First-principles data

* a-SiO_x with x = 1.5 (simulation cell: Si44O66), one H2O molecule, lowest-energy site in one cell, centered 2.69 Å from the nearest atom of the pristine glass, shortest contact H–O 1.88 Å: PBE0-D3(BJ) on r2SCAN+rVV10 geometries (remark: not checked against measurements; the glass is a bond-switching model) gas insertion energy E_ins (w.r.t. the free gas, negative for binding) -0.59 eV